triclinic La2Y68Hf3Mo11O144 in No. 1 by DFT-r2SCAN => volume 13.5 Å³ per atom
orthorhombic CaSn2Te3 in No. 71 by r²SCANh => volume 32.6 Å³ per atom